Simulation summary

Compound, Space group, Case, Functional, Remark, Seebeck coefficient at 600 K (doping 1e+18 per cm³) [μV/K], Seebeck coefficient at 600 K (doping 1e+19 per cm³) [μV/K], Seebeck coefficient at 600 K (doping 1e+20 per cm³) [μV/K], Seebeck coefficient at 600 K (doping 1e+21 per cm³) [μV/K]
Cu3TaTe3Se, R3m, hole carriers, HSE06+SOC, -, 479, 285, 128, 73
Pb3SnTe4, Pm-3m, hole carriers, HSE06+SOC, -, -30, 13, 129, 76
ZnInAsTe, R3m, holes, r²SCAN+SOC, "The undoped crystal's own electrons and holes change the coefficient by 10 μV/K or more up to 10¹⁸ per cm³ at 600 K and up to 10¹⁹ at 900 K, and the second set's often at heavier doping and lower temperature too. Those values hang on the gap, and on giving electrons and holes the same relaxation time. r2SCAN usually makes a gap too narrow. HSE06 gives these bands a gap of 0.81 eV", 525, 357, 176, 66
MgNb2O6, Pbcn, electrons, HSE06+SOC, "The electrons are so heavy that they may hop rather than move in bands, which the calculation assumes", -814, -616, -418, -222